DFT results

Q: What does RPBE give for Cu self-diffusion along the Σ3 (111)[1-10] symmetric tilt grain boundary in fcc Cu (remark: the same calculation in r2SCAN missed its lab check)?
A: The activation energy including any defect formation (along [1-10]) is 1.66 eV, the activation energy including any defect formation (along [11-2]) is 1.66 eV and the activation energy in the easiest direction minus the bulk's is -0.03 eV.